{"compound": "elemental silicon", "system": "In–In defect pair (In_Si–In_Si), charge state 0", "method": "r²SCAN", "remark": "such values missed their lab check; one k-point can split like atoms by about 0.3 eV; the frozen core may make Si's shifts 10 to 20% too large", "initial-state EB(defective) − EB(pristine) for Si 2p, averaged over 4 atoms 3.1 Å from the defect center [eV]": -0.23, "initial-state EB(defective) − EB(pristine) for Si 2p, averaged over 2 atoms 3.2 Å from the defect center [eV]": -0.27, "initial-state EB(defective) − EB(pristine) for Si 2p, averaged over 2 atoms 4.1 Å from the defect center [eV]": -0.05, "initial-state EB(defective) − EB(pristine) for Si 2p, averaged over 6 atoms 4.9 Å from the defect center [eV]": 0.10}